At the ωB97X-D3(BJ) level, gaseous La(NH2) (name: amidolanthanum) shows a lanthanum–nitrogen distance of 2.213 Å.